{"compound": "unsupported (100) thin film of β-phase (C2/m) Ga2O3 with a thickness of 6 cation layers", "system": "indexed on a 12.2 × 3.0 × 5.8 Å cell, 2×1 cell, bare, doped with 1 Si for Ga and 1 N for O per 35 Å² cell, dopants in the second cation layer", "method": "PBEsol on r2SCAN+rVV10 geometries", "remark": "the same calculation in r2SCAN+rVV10 missed its lab check", "energy change on moving Si from the middle of the film to this site (negative if favorable) [eV per Si]": -0.133}